Simulation summary

F-43m InAs(100) on Fm-3m LaP(100) by r2SCAN+rVV10 -> work of separation W_sep 1.39 J m-2, d_min (film–substrate) 2.28 Å, interface dipole (ID) 2.18 eV
cubic KMnF3 (100) covered by cubic InAs (100) by r2SCAN+rVV10 -> work of separation W_sep 0.742 J m-2, d_min (film–substrate) 2.19 Å, interface dipole (ID) -0.164 eV
P3121 GaPO4(0001) on R-3c Ga2O3(0001) by r2SCAN+rVV10 -> work of separation W_sep 2.35 J m-2, d_min (film–substrate) 1.81 Å, interface dipole (ID) 2.19 eV
rhombohedral LaCuO2 (01-12) covered by cubic LiH (100) by r2SCAN+rVV10 -> work of separation W_sep 0.538 J m-2, d_min (film–substrate) 2.00 Å, interface dipole (ID) 0.223 eV
Fm-3m AgBr(111) on P-3m1 La2O2S(0001) by r2SCAN+rVV10 -> work of separation W_sep 0.712 J m-2, d_min (film–substrate) 2.24 Å, interface dipole (ID) 1.24 eV
orthorhombic Ag2SiO3 (001) covered by monoclinic SrGa4O7 (001) by r2SCAN+rVV10 -> work of separation W_sep 1.79 J m-2, d_min (film–substrate) 1.82 Å, interface dipole (ID) -0.171 eV
orthorhombic BaGeO3 (001) covered by trigonal SnS2 (0001) by r2SCAN+rVV10 -> work of separation W_sep 0.279 J m-2, d_min (film–substrate) 3.01 Å, interface dipole (ID) 0.339 eV
tetragonal CuGaS2 (110) covered by cubic GaP (110) by r2SCAN+rVV10 -> work of separation W_sep 1.69 J m-2, d_min (film–substrate) 2.22 Å, interface dipole (ID) -0.108 eV